Calculated properties

the tetragonal (P42/nmc) phase of ZrO2 doped with Er on 6.25% of cation sites, with 1.56% of the O sites vacant for charge compensation (film constrained in plane to the (001) net of the polar phase, biaxially strained by 0%, own lowest-energy orientation, alloy modeled by one Zr30Er2O63 SQS) was studied in r2SCAN+rVV10, where its mean Born effective charge of Er equals 3.98 e, its mean Born effective charge of Zr equals 5.39 e and its mean Born effective charge of O equals -2.70 e.
the tetragonal (P42/nmc) phase of ZrO2 doped with Er on 6.25% of cation sites, with 1.56% of the O sites vacant for charge compensation (zero pressure, one Zr30Er2O63 SQS) was studied in r2SCAN+rVV10, where its mean Born effective charge of Er equals 3.99 e, its mean Born effective charge of Zr equals 5.43 e and its mean Born effective charge of O equals -2.71 e.
Within r2SCAN+rVV10, polar orthorhombic (Pca21) ZrO2 with Er on 12.5% of the cation sites and compensating vacancies on 3.12% of the O sites (stress-free, one quasi-random Zr28Er4O62 cell) (remark: a more distorted form of the stress-free polar phase is lower) is found to have a mean Born effective charge of Er of 3.96 e, a mean Born effective charge of Zr of 5.29 e and a mean Born effective charge of O of -2.65 e.
Within r2SCAN+rVV10, Hf0.5Zr0.5O2:Er (6.25 cat%) in the monoclinic P21/c phase with compensating V_O on 1.56% of sites (film constrained in plane to the (111) net of the polar phase, biaxially strained by 0%, own lowest-energy orientation, alloy modeled by one Hf15Zr15Er2O63 SQS) (remark: the monoclinic phase is strongly distorted) is found to have a mean Born effective charge of Er of 3.91 e, a mean Born effective charge of Hf of 5.19 e, a mean Born effective charge of Zr of 5.28 e and a mean Born effective charge of O of -2.62 e.